Relaxed structures from a DFT study of these cases:
- an O vacancy with added S near the interface of amorphous SiO2 on amorphous InGaZnO4
- an O vacancy near the interface of amorphous SiO2 on amorphous InGaZnO4

They can include metastable forms and reference structures, such as a clean host or a free molecule. Learned potentials proposed many of the starting structures, and made any amorphous part.

A periodic cell (Ga20In20O149SSi35Zn20, charge +6), relaxed in r2SCAN:
245
Lattice="11 0 0 0 11 0 0 0 26.3236" pbc="T T T"
O 6.89 4.457 -0.002
Si 9.513 10.082 0.173
O 4.771 10.155 0.202
Zn 8.895 2.026 0.338
O 7.875 10.003 0.435
O 6.823 1.788 0.465
Zn 0.435 5.753 0.516
O 1.674 7.316 0.489
O 10.104 0.545 0.584
O 2.055 2.315 0.68
O 4.735 3.535 0.749
O 2.046 10.192 0.736
Ga 6.345 0.017 0.775
O 9.516 6.017 0.931
In 5.487 5.682 1.087
O 6.48 7.549 1.126
O 10.212 8.989 1.159
In 8.522 7.702 1.43
In 0.996 0.756 1.615
Ga 1.136 8.607 1.801
O 9.107 3.156 1.928
Zn 2.916 3.635 1.871
O 1.04 4.598 2.104
O 4.059 5.412 2.618
O 6.157 10.787 2.587
Zn 4.633 9.45 2.692
Ga 10.682 3.513 2.761
O 2.828 8.528 2.834
Zn 7.808 2.193 2.874
O 0.26 7.35 2.965
O 0.686 10.193 3.11
O 0.547 1.973 3.27
O 6.639 5.429 3.409
O 8.177 8.478 3.371
O 3.596 0.004 3.46
O 6.191 2.774 3.618
O 3.439 2.964 3.695
Ga 5.031 4.233 3.731
Zn 0.969 5.743 3.693
Zn 3.651 7.008 3.731
Zn 7.624 10.262 3.866
O 8.573 0.968 4.139
Ga 2.253 9.971 4.095
In 5.147 1.087 4.165
Zn 6.788 7.264 4.189
O 5.141 8.224 4.346
O 10.224 4.316 4.42
In 10.014 8.103 4.358
In 10.638 0.655 4.649
In 8.137 4.611 4.579
O 2.362 6.073 4.973
Ga 2.583 2.185 5.145
O 8.418 6.609 5.303
O 1.696 0.583 5.443
O 9.904 9.837 5.387
O 6.417 10.867 5.406
O 4.819 4.645 5.537
O 2.289 9.009 5.661
O 4.261 1.851 6.047
O 0.041 7.043 5.979
Zn 5.346 9.27 6.039
O 7.42 3.359 6.143
O 1.77 3.492 6.326
Zn 10.726 3.539 6.283
Ga 3.136 4.898 6.29
In 7.889 1.194 6.358
Ga 1.836 7.389 6.353
O 10.023 1.716 6.469
Ga 5.506 3.472 6.824
Ga 9.483 6.511 6.793
O 6.489 8.093 7.17
Zn 10.014 9.913 7.234
O 3.349 6.505 7.263
In 2.114 10.372 7.266
O 9.537 4.79 7.374
O 4.256 10.076 7.515
Ga 4.524 0.89 7.775
O 6.095 1.879 7.785
O 8.283 10.633 7.778
O 3.796 3.917 7.912
Ga 7.982 4.011 8.002
O 6.303 4.852 8.023
Zn 5.532 6.65 7.962
O 9.356 7.923 8.072
O 1.514 8.219 8.183
Ga 7.652 8.971 8.234
O 0.35 10.697 8.297
O 2.727 1.176 8.394
Ga 2.232 2.977 8.451
Zn 10.215 1.447 8.616
O 8.44 2.394 8.736
O 0.433 3.058 8.979
O 0.646 5.874 9.021
Ga 10.929 7.57 9.044
In 2.701 6.729 9.229
Ga 6.792 1.743 9.605
O 4.661 7.625 9.574
O 5.039 0.639 9.734
Zn 4.795 4.121 9.749
Ga 10.741 4.458 10.004
O 8.893 5.365 10.036
O 7.18 9.236 9.973
In 5.043 9.604 10.005
O 3.064 3.087 10.25
Zn 0.724 10.082 10.162
O 6.405 3.382 10.391
O 10.233 0.336 10.507
O 3.719 5.596 10.667
O 0.013 8.305 10.705
In 3.051 1.09 10.751
O 6.742 6.274 10.805
O 2.568 9.989 10.778
O 7.485 1.06 11.191
In 8.505 10.286 11.219
S 8.053 5.698 11.322
Ga 4.979 6.859 11.43
O 9.789 3.12 11.534
O 0.723 5.1 11.505
Zn 2.549 4.272 11.666
Ga 10.639 1.484 11.939
O 8.803 6.863 11.937
O 4.923 8.746 12.024
O 1.457 1.773 12.148
In 7.616 2.958 12.125
In 0.251 7.043 12.397
O 3.956 0.479 12.528
Zn 10.913 4.077 12.944
In 2.933 9.451 12.858
O 5.688 2.691 13.042
O 7.721 9.612 13.029
O 9.929 0.157 13.121
O 4.662 6.244 13.149
O 2.232 7.302 13.251
Si 4.949 1.297 13.518
O 2.799 4.552 13.565
O 10.424 8.572 13.559
Ga 5.859 9.28 13.638
Zn 8.528 7.966 13.719
O 10.402 5.708 13.794
Si 3.22 6.13 13.879
O 1.35 10.447 13.879
O 6.012 0.179 13.981
Si 10.774 10.072 14.046
Zn 7.939 0.313 14.138
O 8.309 2.223 14.066
O 10.904 2.619 14.142
In 1.854 1.612 14.276
O 6.599 7.767 14.387
O 3.952 1.976 14.628
In 4.854 3.956 14.579
O 4.123 9.315 14.603
O 6.478 5.087 14.964
Si 9.54 2.659 15.063
Si 9.807 5.627 15.3
Si 6.873 6.553 15.446
O 8.554 6.671 15.358
O 3.509 5.993 15.511
O 10.178 10.207 15.543
O 9.257 4.148 15.579
O 1.647 1.942 16.232
Si 4.047 9.721 16.214
O 9.717 1.671 16.303
O 10.982 6.014 16.285
O 5.394 10.543 16.475
O 7.869 10.94 16.462
O 2.76 10.605 16.581
Si 9.487 0.124 16.697
O 4.407 3.904 16.784
O 6.428 7.004 16.914
Si 3.502 5.3 17.029
O 4.154 8.403 17.11
O 6.203 1.907 17.241
Si 6.5 0.303 17.329
Si 2.358 1.024 17.329
O 2.024 4.931 17.501
Si 0.542 5.579 17.73
Si 4.916 2.697 17.866
Si 5.219 7.465 17.892
O 3.704 1.665 17.985
O 4.314 6.131 18.134
O 9.978 10.751 18.157
O 10.553 4.537 18.452
O 0.655 6.977 18.497
O 1.359 0.774 18.556
O 6.561 10.753 18.841
Si 10.881 0.67 19.178
O 5.899 8.186 19.169
O 10.047 2.055 19.267
O 5.365 3.368 19.25
Si 10.334 3.569 19.738
O 2.685 8.062 19.752
Si 1.241 7.351 19.938
Si 5.957 9.66 19.898
O 4.417 9.977 20.286
O 3.174 4.041 20.408
O 0.052 0.001 20.617
O 0.698 3.486 20.583
Si 4.761 3.971 20.63
O 9.13 4.149 20.68
O 0.253 8.384 20.673
O 1.404 6.007 20.808
O 5.292 5.489 20.868
Si 3.404 8.902 20.941
Si 1.811 4.486 21.129
O 6.771 9.697 21.287
Si 0.655 9.756 21.44
O 2.257 9.747 21.707
O 5.092 3.065 21.931
O 4.149 7.784 21.881
Si 5.037 6.453 22.14
Si 8.876 3.987 22.266
O 7.611 3.057 22.589
O 6.491 6.959 22.618
O 1.979 4.391 22.731
O 6.131 0.842 22.769
Si 6.826 10.384 22.774
O 10.259 3.444 22.905
O 8.948 8.054 22.936
O 10.957 9.793 22.877
Si 6.167 2.432 22.96
O 8.605 5.406 23.099
O 8.411 10.628 23.075
O 4.368 5.507 23.311
Si 7.923 6.885 23.314
Si 9.501 9.504 23.44
Si 2.959 4.914 23.883
O 6.171 9.502 23.957
O 5.803 2.772 24.538
Si 10.653 3.35 24.465
O 2.307 6.211 24.63
O 0.806 2.235 24.71
O 3.066 3.598 24.877
O 7.668 6.92 24.942
O 9.753 9.526 25.034
O 9.173 3.022 25.134
O 3.004 8.914 25.064
O 3.037 0.772 25.163
O 10.925 4.789 25.195
Si 2.293 2.242 25.373
In 5.986 8.251 25.492
In 8.732 5.116 25.571
Si 2.815 7.374 25.626
Si 3.205 10.315 25.897
Si 5.976 3.101 26.11
O 4.351 6.967 26.063

A periodic cell (Ga20In20O149SSi35Zn20, charge +5, net moment 1 μB), relaxed in r2SCAN:
245
Lattice="11 0 0 0 11 0 0 0 26.3236" pbc="T T T"
O 4.758 10.151 0.14
Si 9.469 10.075 0.173
O 6.777 1.776 0.353
Zn 8.834 2.046 0.423
O 7.819 9.986 0.379
Zn 0.449 5.721 0.544
O 1.665 7.314 0.454
O 10.047 0.536 0.611
O 4.668 3.563 0.635
O 2.038 2.312 0.689
O 2.029 10.191 0.723
Ga 6.311 0.042 0.758
O 9.526 5.991 0.922
In 5.411 5.668 0.975
O 6.473 7.494 1.119
O 10.175 8.974 1.143
In 8.517 7.652 1.444
In 0.965 0.737 1.615
Ga 1.146 8.579 1.793
Zn 2.941 3.596 1.932
O 9.13 3.152 1.998
O 1.091 4.61 2.122
O 6.112 10.742 2.544
O 4.181 5.4 2.642
Zn 4.62 9.432 2.69
Ga 10.732 3.522 2.772
O 2.837 8.5 2.81
O 0.267 7.317 2.934
Zn 7.841 2.336 3.091
O 0.677 10.139 3.117
O 6.031 2.696 3.24
O 0.541 1.944 3.269
O 8.193 8.509 3.332
O 3.556 0.029 3.385
O 6.794 5.383 3.602
Zn 3.684 6.987 3.727
O 3.399 3.017 3.764
Ga 5.19 4.259 3.762
Zn 0.968 5.745 3.783
Zn 7.573 10.262 3.801
O 8.595 0.906 4.126
In 5.122 1.095 4.128
Ga 2.271 9.965 4.082
Zn 6.837 7.262 4.207
O 5.173 8.212 4.305
In 10.061 8.181 4.304
O 10.381 4.375 4.433
In 10.647 0.63 4.669
In 8.311 4.712 4.873
O 2.438 6.072 5.006
Ga 2.597 2.146 5.165
O 8.551 6.788 5.291
O 6.394 10.843 5.356
O 1.68 0.555 5.459
O 10.016 9.816 5.48
O 4.896 4.612 5.572
O 2.529 9.022 5.635
O 7.298 3.14 5.774
O 0.163 7.11 5.936
O 4.234 1.718 6.018
Zn 5.287 9.273 5.997
In 7.898 1.159 6.31
Zn 10.801 3.55 6.286
Ga 3.225 4.878 6.3
O 10.03 1.76 6.42
O 1.851 3.481 6.417
Ga 1.941 7.447 6.388
Ga 9.635 6.574 6.753
Ga 5.776 3.565 6.858
O 9.377 4.78 7.07
O 6.419 8.054 7.1
O 3.401 6.447 7.332
Zn 10.082 9.75 7.341
In 2.149 10.353 7.283
O 4.346 10.086 7.604
Ga 4.561 0.934 7.744
O 6.176 1.874 7.749
O 8.314 10.587 7.742
O 3.981 3.855 7.941
Zn 5.428 6.641 7.932
O 6.534 4.952 7.965
O 9.301 7.843 8.136
O 1.649 8.381 8.113
Ga 7.589 8.946 8.126
O 0.339 10.771 8.313
O 2.755 1.16 8.391
Zn 10.243 1.458 8.446
Ga 2.336 2.976 8.394
Ga 8.189 4.29 8.56
O 8.525 2.467 8.758
O 0.527 2.965 8.936
O 0.706 5.838 8.939
In 2.558 6.862 9.239
Ga 6.84 1.773 9.538
Ga 10.257 6.911 9.469
O 4.579 7.655 9.578
O 5.03 0.717 9.733
Zn 4.776 4.122 9.815
O 9.277 5.286 9.786
O 7.082 9.164 9.874
In 4.966 9.653 9.854
Ga 10.918 4.338 9.964
Zn 0.661 9.759 9.999
O 3.061 3.092 10.275
O 6.525 3.475 10.306
In 2.955 1.067 10.696
O 3.618 5.646 10.666
O 10.976 8.009 10.722
O 10.208 10.98 10.666
O 2.473 9.958 10.769
O 6.53 6.254 11.036
O 7.457 1.024 11.125
In 8.358 10.177 11.142
Ga 4.79 6.97 11.419
O 9.743 2.936 11.547
O 0.71 5.029 11.537
Zn 2.558 4.298 11.689
Ga 10.585 1.288 11.917
O 4.868 8.847 11.999
O 1.37 1.731 12.145
In 7.624 2.885 12.091
S 7.59 5.921 12.074
O 8.633 7.021 12.055
O 3.885 0.521 12.496
In 0.231 6.986 12.533
In 2.895 9.505 12.838
Zn 10.78 3.984 12.87
O 5.659 2.715 12.973
O 7.685 9.64 13.03
O 4.613 6.411 13.185
O 2.166 7.309 13.328
O 9.921 0.227 13.362
Si 4.907 1.323 13.461
O 2.866 4.58 13.588
O 10.434 8.594 13.63
Ga 5.81 9.307 13.619
O 10.23 5.624 13.764
O 5.978 0.216 13.934
Si 3.207 6.176 13.928
Zn 8.548 8.126 13.913
O 1.356 10.462 13.951
Zn 7.918 0.354 14.108
O 8.276 2.274 14.088
Si 10.79 10.083 14.166
In 1.804 1.65 14.264
O 10.913 2.736 14.265
O 6.594 7.875 14.503
O 3.93 1.999 14.593
In 4.831 3.952 14.569
O 4.081 9.338 14.595
O 6.411 5.143 14.95
Si 9.513 2.671 15.104
Si 9.733 5.582 15.312
O 8.519 6.675 15.408
Si 6.833 6.586 15.48
O 3.473 6.028 15.556
O 9.16 4.134 15.679
O 10.223 10.121 15.684
O 1.659 1.934 16.233
O 10.975 5.972 16.222
Si 4.028 9.721 16.207
O 9.697 1.633 16.304
O 5.37 10.56 16.442
O 7.853 10.915 16.463
O 2.743 10.581 16.631
Si 9.466 0.098 16.74
O 4.385 3.907 16.78
Si 3.474 5.297 17.044
O 6.41 6.955 16.974
O 4.166 8.401 17.097
O 6.185 1.905 17.225
Si 6.477 0.298 17.309
Si 2.342 1.015 17.339
O 1.995 4.91 17.503
Si 0.522 5.588 17.693
Si 4.899 2.694 17.854
Si 5.189 7.453 17.917
O 3.689 1.661 17.997
O 4.266 6.131 18.162
O 9.909 10.776 18.23
O 0.664 7.012 18.413
O 10.517 4.587 18.451
O 1.318 0.785 18.552
O 6.525 10.747 18.821
Si 10.851 0.704 19.204
O 5.358 3.381 19.224
O 5.866 8.181 19.189
O 10.024 2.095 19.271
Si 10.316 3.609 19.735
O 2.684 8.079 19.721
Si 1.228 7.386 19.869
Si 5.939 9.664 19.897
O 4.405 9.986 20.301
O 3.164 4.087 20.367
O 0.692 3.51 20.556
Si 4.749 3.982 20.603
O 0.238 8.433 20.582
O 0.05 0.054 20.651
O 9.13 4.188 20.695
O 1.362 6.036 20.736
O 5.3 5.488 20.858
Si 3.393 8.897 20.934
Si 1.798 4.527 21.087
O 6.778 9.706 21.265
Si 0.639 9.766 21.42
O 2.24 9.733 21.695
O 5.064 3.042 21.879
O 4.132 7.767 21.863
Si 5.03 6.444 22.137
Si 8.863 3.991 22.277
O 7.583 3.067 22.55
O 6.483 6.946 22.614
O 6.129 0.841 22.748
O 1.954 4.438 22.683
Si 6.831 10.385 22.758
Si 6.141 2.434 22.923
O 10.228 3.418 22.926
O 8.93 8.05 22.938
O 10.949 9.749 22.856
O 8.417 10.631 23.046
O 8.594 5.402 23.119
O 4.352 5.487 23.29
Si 7.907 6.884 23.329
Si 9.491 9.5 23.437
Si 2.926 4.922 23.858
O 6.18 9.48 23.918
O 5.75 2.807 24.472
Si 10.623 3.32 24.491
O 2.289 6.235 24.583
O 0.774 2.203 24.722
O 3 3.603 24.838
O 7.658 6.925 24.951
O 2.95 8.938 25.022
O 9.748 9.552 25.024
O 3.019 0.785 25.153
O 9.154 2.998 25.176
O 10.923 4.762 25.201
Si 2.264 2.246 25.383
In 6.015 8.31 25.528
In 8.724 5.103 25.578
Si 2.79 7.398 25.582
Si 3.181 10.322 25.876
O 4.335 7.012 26.005
Si 5.939 3.097 26.053
O 6.868 4.444 26.284

A periodic cell (Ga20In20O149SSi35Zn20, charge +6), relaxed in r2SCAN:
245
Lattice="11 0 0 0 11 0 0 0 26.3236" pbc="T T T"
O 6.879 4.434 0.006
O 4.756 10.136 0.186
Si 9.505 10.11 0.206
O 6.787 1.766 0.446
Zn 8.853 2.062 0.45
Zn 0.401 5.739 0.546
O 1.641 7.304 0.5
O 7.867 9.992 0.463
O 10.074 0.566 0.672
O 2.047 2.306 0.693
O 4.693 3.551 0.71
O 2.033 10.175 0.744
Ga 6.324 0.005 0.793
O 9.482 6.022 0.944
In 5.467 5.664 1.083
O 6.439 7.545 1.134
O 10.199 8.978 1.155
In 8.483 7.716 1.413
In 1.013 0.741 1.644
Ga 1.094 8.581 1.824
Zn 2.888 3.642 1.88
O 9.057 3.175 2.069
O 1.006 4.583 2.117
O 4.046 5.397 2.619
O 6.113 10.703 2.592
Zn 4.579 9.415 2.671
Ga 10.689 3.484 2.818
O 2.798 8.492 2.848
Zn 7.745 2.187 2.995
O 0.246 7.323 3.011
O 0.665 10.163 3.116
O 0.546 1.942 3.312
O 5.99 2.665 3.356
O 6.628 5.381 3.393
O 8.149 8.426 3.381
O 3.522 10.999 3.415
O 3.308 3.042 3.744
Ga 4.999 4.184 3.717
Zn 0.944 5.702 3.738
Zn 3.628 6.973 3.741
Zn 7.585 10.207 3.869
O 8.558 0.894 4.135
Ga 2.228 9.934 4.11
In 5.101 1.017 4.171
Zn 6.741 7.217 4.152
In 9.963 8.018 4.405
O 5.109 8.194 4.363
O 10.286 4.327 4.484
In 8.19 4.624 4.524
In 10.607 0.589 4.642
O 2.359 6.026 5.006
Ga 2.508 2.139 5.134
O 8.416 6.584 5.327
O 9.895 9.773 5.403
O 6.398 10.838 5.413
O 1.64 0.522 5.46
O 4.845 4.617 5.529
O 2.315 8.969 5.681
O 7.359 3.228 5.822
O 4.162 1.721 5.99
Zn 5.335 9.258 6.042
O 0.019 6.979 6.052
In 7.881 1.21 6.346
Ga 3.17 4.831 6.294
O 1.754 3.452 6.404
Zn 10.638 3.521 6.377
Ga 1.829 7.343 6.353
O 10.02 1.668 6.478
Ga 5.745 3.572 6.778
Ga 9.44 6.426 6.848
O 6.476 8.097 7.173
Zn 9.998 9.919 7.237
O 3.382 6.462 7.273
In 2.116 10.346 7.276
O 9.421 4.731 7.502
O 4.274 10.073 7.583
Ga 4.513 0.933 7.704
O 6.099 1.917 7.719
O 8.268 10.638 7.795
O 3.859 3.878 7.901
Zn 5.457 6.667 7.897
O 6.402 4.935 7.964
O 9.33 7.886 8.101
O 1.53 8.188 8.181
Ga 7.65 8.96 8.23
O 0.345 10.663 8.315
O 2.723 1.159 8.402
Ga 2.246 2.967 8.383
Zn 10.21 1.426 8.6
Ga 7.974 4.165 8.644
O 8.445 2.368 8.741
O 0.46 3.014 9.002
O 0.645 5.855 9.024
Ga 10.934 7.564 9.019
In 2.7 6.697 9.228
Ga 6.796 1.697 9.546
O 4.633 7.633 9.571
O 5.064 0.695 9.698
Zn 4.794 4.096 9.712
In 5 9.634 9.898
Ga 10.83 4.429 10.012
O 7.142 9.245 9.962
O 8.835 5.33 10.064
O 3.085 3.101 10.237
O 6.564 3.481 10.216
Zn 0.706 10.067 10.173
O 10.212 0.319 10.53
In 3.03 1.103 10.705
O 3.745 5.586 10.667
O 0.038 8.274 10.695
O 6.715 6.295 10.845
O 2.562 10.005 10.755
O 7.442 1.079 11.182
In 8.461 10.299 11.199
S 8.004 5.729 11.391
Ga 4.943 6.912 11.417
O 9.789 3.133 11.526
O 0.752 5.1 11.52
Zn 2.588 4.267 11.673
Ga 10.633 1.484 11.942
O 8.802 6.88 11.929
O 4.916 8.797 11.989
O 1.447 1.797 12.13
In 7.633 2.946 12.113
In 0.269 7.057 12.404
O 3.93 0.521 12.498
In 2.942 9.482 12.832
O 5.67 2.737 12.939
Zn 10.924 4.089 12.948
O 7.728 9.629 13.025
O 4.66 6.308 13.145
O 9.924 0.19 13.155
O 2.23 7.327 13.255
Si 4.954 1.335 13.455
O 2.826 4.578 13.565
O 10.431 8.596 13.55
Ga 5.858 9.304 13.604
O 10.395 5.723 13.787
Zn 8.547 8.014 13.757
O 6.015 0.218 13.919
Si 3.227 6.164 13.882
O 1.356 10.469 13.864
O 8.297 2.243 14.065
O 10.902 2.634 14.135
Si 10.782 10.095 14.052
Zn 7.937 0.324 14.158
In 1.871 1.629 14.248
O 6.607 7.804 14.387
O 3.983 2.013 14.59
In 4.858 3.978 14.563
O 4.13 9.345 14.58
O 6.486 5.109 14.913
Si 9.539 2.671 15.055
Si 9.804 5.637 15.296
Si 6.868 6.57 15.427
O 8.552 6.685 15.352
O 3.51 6.02 15.511
O 9.251 4.159 15.572
O 10.194 10.204 15.556
O 1.673 1.97 16.198
Si 4.058 9.748 16.192
O 9.727 1.677 16.288
O 10.977 6.015 16.285
O 5.402 10.582 16.434
O 7.874 10.958 16.445
O 2.767 10.627 16.564
Si 9.494 0.133 16.695
O 4.416 3.928 16.774
O 6.417 6.988 16.9
Si 3.498 5.316 17.025
O 4.175 8.434 17.09
O 6.211 1.929 17.239
Si 6.5 0.322 17.317
Si 2.363 1.048 17.308
O 2.02 4.934 17.49
Si 0.54 5.585 17.733
Si 4.921 2.719 17.86
Si 5.218 7.478 17.881
O 3.708 1.684 17.968
O 4.297 6.157 18.13
O 9.968 10.768 18.161
O 1.344 0.809 18.519
O 10.553 4.55 18.469
O 0.662 6.99 18.485
O 6.549 10.757 18.822
Si 10.881 0.691 19.174
O 5.36 3.389 19.245
O 5.907 8.193 19.153
O 10.036 2.07 19.271
Si 10.328 3.58 19.756
O 2.686 8.056 19.758
Si 1.236 7.357 19.935
Si 5.953 9.665 19.89
O 4.411 9.973 20.276
O 3.163 4.058 20.394
O 0.076 0.016 20.606
O 0.692 3.48 20.598
Si 4.749 3.98 20.63
O 9.132 4.16 20.706
O 0.248 8.397 20.661
O 1.377 6.007 20.797
O 5.284 5.494 20.877
Si 3.403 8.9 20.945
Si 1.803 4.492 21.128
O 6.766 9.704 21.276
Si 0.654 9.763 21.437
O 2.256 9.745 21.709
O 5.073 3.061 21.921
O 4.152 7.788 21.889
Si 5.033 6.454 22.155
Si 8.863 3.993 22.292
O 7.585 3.075 22.595
O 6.491 6.956 22.627
O 1.974 4.4 22.725
O 6.118 0.843 22.761
Si 6.819 10.386 22.77
O 10.226 3.425 22.948
O 10.948 9.802 22.867
Si 6.145 2.433 22.959
O 8.946 8.068 22.992
O 8.601 5.415 23.129
O 8.404 10.641 23.056
O 4.357 5.509 23.323
Si 7.915 6.897 23.346
Si 9.497 9.534 23.457
Si 2.944 4.91 23.89
O 6.178 9.494 23.951
O 5.773 2.773 24.529
Si 10.624 3.325 24.508
O 2.282 6.202 24.635
O 0.784 2.216 24.733
O 3.037 3.586 24.87
O 7.638 6.924 24.969
O 9.763 9.624 25.045
O 2.974 8.901 25.065
O 3.018 0.761 25.168
O 9.159 2.996 25.204
O 10.902 4.774 25.219
Si 2.276 2.232 25.385
In 5.94 8.257 25.499
In 8.711 5.11 25.584
Si 2.782 7.363 25.636
Si 3.182 10.302 25.898
Si 5.948 3.087 26.106
O 4.318 6.96 26.071

A periodic cell (Ga20In20O149SSi35Zn20, charge +4), relaxed in r2SCAN:
245
Lattice="11 0 0 0 11 0 0 0 26.3236" pbc="T T T"
Si 9.352 9.988 0.182
O 4.695 10.171 0.194
O 6.73 1.794 0.309
O 7.686 9.977 0.255
Zn 8.786 2.039 0.461
O 1.639 7.309 0.513
O 9.932 0.463 0.607
O 4.618 3.577 0.592
Zn 0.469 5.672 0.569
Ga 6.251 0.084 0.739
O 1.976 2.291 0.69
O 1.966 10.187 0.738
In 5.393 5.694 0.914
O 9.548 5.896 1.01
O 6.584 7.435 1.155
O 10.019 8.927 1.216
In 0.859 0.716 1.597
In 8.574 7.479 1.791
Zn 2.985 3.517 1.937
Ga 1.099 8.551 1.877
O 9.151 3.075 2.059
O 1.136 4.59 2.161
O 6.15 10.799 2.53
O 4.355 5.394 2.676
Zn 4.667 9.425 2.697
Ga 10.752 3.514 2.808
O 2.828 8.465 2.825
O 0.172 7.309 3.02
O 0.704 10.125 3.114
O 6.144 2.79 3.201
O 0.51 1.899 3.287
Zn 7.948 2.286 3.281
O 3.626 10.966 3.398
O 8.236 8.45 3.623
O 3.438 2.85 3.7
Zn 3.796 6.991 3.695
Ga 5.485 4.407 3.782
Zn 1.004 5.753 3.824
Zn 7.48 10.2 3.84
O 7.004 5.539 3.869
In 5.104 1.212 4.043
Ga 2.309 9.939 4.075
O 8.636 0.749 4.211
O 5.243 8.23 4.278
O 10.436 4.367 4.469
In 10.096 8.061 4.6
In 10.691 0.535 4.704
Zn 6.916 7.331 4.77
O 2.561 6.091 4.947
Ga 2.632 2.148 5.159
In 8.432 4.771 5.159
O 6.297 10.889 5.336
O 1.756 0.554 5.455
O 4.903 4.597 5.538
O 2.737 9.033 5.638
O 7.307 3.075 5.738
O 8.743 6.813 5.739
O 10.635 9.686 5.672
Zn 5.121 9.334 5.941
O 4.298 1.808 6.033
O 0.352 6.897 6.001
In 7.878 1.103 6.343
Zn 10.862 3.458 6.275
Ga 3.234 4.883 6.263
O 10.043 1.7 6.404
O 1.882 3.477 6.376
Ga 2.065 7.474 6.379
Ga 5.731 3.476 6.795
O 6.332 7.953 6.933
O 9.417 4.602 7.127
Ga 10.043 6.374 7.154
In 2.119 10.386 7.25
O 3.297 6.382 7.414
Zn 10.151 9.631 7.493
O 8.341 10.38 7.521
O 4.341 10.11 7.635
Ga 4.577 0.945 7.731
O 6.194 1.84 7.783
O 3.987 3.848 7.915
O 6.509 4.909 7.86
Zn 5.323 6.607 7.936
Ga 7.57 8.778 7.981
O 1.667 8.444 8.053
O 9.304 7.815 8.324
O 2.79 1.177 8.386
Zn 10.268 1.456 8.393
Ga 2.358 2.986 8.381
O 0.37 10.819 8.375
Ga 8.076 4.153 8.561
O 8.497 2.314 8.76
O 0.347 5.899 8.77
O 0.547 2.978 8.862
In 2.298 6.898 9.322
O 4.526 7.638 9.545
Ga 6.793 1.726 9.629
O 6.983 9.213 9.681
O 5.071 0.725 9.795
Zn 4.753 4.183 9.758
O 9.127 5.089 9.78
Ga 10.006 6.857 9.81
In 4.859 9.641 9.808
Ga 10.77 4.218 9.952
Zn 0.734 9.73 9.992
O 6.529 3.514 10.2
O 3.071 3.121 10.263
O 3.566 5.686 10.635
O 0.489 7.836 10.616
In 2.984 1.104 10.694
O 2.563 9.999 10.726
O 10.203 10.825 10.694
In 8.271 10.158 10.95
O 6.615 6.374 11.083
O 7.559 1.122 11.262
O 9.858 2.955 11.402
O 0.686 5.058 11.418
Ga 4.83 6.984 11.379
O 9.021 7.074 11.468
Zn 2.539 4.34 11.656
Ga 10.575 1.258 11.818
In 7.684 3.255 11.994
O 4.845 8.862 11.995
O 1.356 1.698 12.093
S 7.79 6.186 12.098
O 3.861 0.582 12.527
In 0.278 7.023 12.542
Zn 10.837 4.011 12.814
In 2.899 9.535 12.824
O 7.618 9.6 12.838
O 5.667 2.788 12.91
O 4.611 6.402 13.149
O 9.899 0.3 13.317
Si 4.924 1.403 13.44
O 2.178 7.37 13.37
Zn 7.888 0.556 13.509
O 10.343 8.634 13.505
O 2.808 4.631 13.56
Ga 5.807 9.367 13.599
O 10.194 5.661 13.703
Zn 8.461 8.128 13.811
O 6.012 0.286 13.889
O 8.313 2.433 13.898
Si 3.208 6.206 13.909
O 1.301 10.453 13.896
Si 10.72 10.104 14.098
In 1.809 1.65 14.214
O 10.94 2.792 14.227
In 4.865 4.034 14.51
O 3.949 2.085 14.575
O 6.584 8.018 14.618
O 4.087 9.423 14.582
O 6.436 5.242 14.882
Si 9.501 2.707 15.005
Si 9.722 5.606 15.27
O 8.536 6.726 15.4
O 3.5 6.055 15.531
Si 6.853 6.66 15.492
O 9.157 4.155 15.637
O 10.136 10.099 15.601
O 9.591 1.611 16.158
O 1.616 1.881 16.187
O 10.986 5.956 16.173
Si 4.051 9.772 16.2
O 5.348 10.669 16.445
Si 9.432 0.091 16.684
O 4.436 3.966 16.75
O 2.737 10.572 16.655
O 7.84 10.841 16.676
Si 3.494 5.329 17.021
O 6.438 6.926 17.015
O 4.233 8.434 17.056
Si 2.356 1.032 17.316
O 6.235 1.955 17.26
Si 6.463 0.333 17.372
O 2.011 4.924 17.463
Si 0.53 5.587 17.652
Si 4.925 2.743 17.82
O 3.71 1.715 17.907
Si 5.208 7.477 17.917
O 10.065 10.796 18.116
O 4.246 6.179 18.154
O 10.541 4.586 18.435
O 0.649 7.016 18.372
O 1.403 0.877 18.597
O 6.379 10.819 18.9
Si 10.905 0.723 19.156
O 10.039 2.094 19.216
O 5.317 3.427 19.213
O 5.842 8.215 19.206
Si 10.313 3.6 19.712
O 2.633 8.076 19.734
Si 1.171 7.387 19.845
Si 5.871 9.686 19.947
O 3.12 4.103 20.387
O 4.34 9.964 20.382
O 0.041 0.05 20.603
O 0.661 3.5 20.581
Si 4.706 3.99 20.602
O 0.17 8.427 20.558
O 9.108 4.15 20.663
O 1.283 6.031 20.706
O 5.258 5.489 20.878
Si 3.323 8.866 20.976
Si 1.75 4.543 21.098
O 6.733 9.714 21.304
Si 0.569 9.758 21.406
O 2.159 9.688 21.732
O 5.029 3.023 21.854
O 4.05 7.726 21.897
Si 8.829 3.966 22.248
Si 4.985 6.43 22.166
O 7.551 3.034 22.514
O 6.437 6.948 22.613
O 1.901 4.508 22.698
O 6.069 0.833 22.79
O 10.853 9.777 22.829
Si 6.759 10.37 22.809
Si 6.103 2.43 22.91
O 10.177 3.397 22.935
O 8.88 8.039 22.911
O 8.557 5.388 23.047
O 8.337 10.608 23.147
O 4.328 5.46 23.32
Si 7.874 6.853 23.299
Si 9.431 9.471 23.464
Si 2.895 4.914 23.887
O 6.076 9.449 23.937
O 5.716 2.854 24.443
Si 10.569 3.319 24.503
O 0.71 2.19 24.733
O 2.31 6.207 24.684
O 2.945 3.563 24.817
O 7.656 6.879 24.922
O 2.889 8.937 25.049
O 9.722 9.445 25.049
O 2.965 0.767 25.154
O 9.114 3.017 25.218
O 10.895 4.769 25.196
Si 2.204 2.22 25.387
In 8.713 5.129 25.627
Si 2.786 7.415 25.648
In 6.163 8.359 25.619
Si 3.127 10.316 25.905
Si 5.903 3.114 26.028
O 4.349 7.103 26.069
O 6.841 4.449 26.281
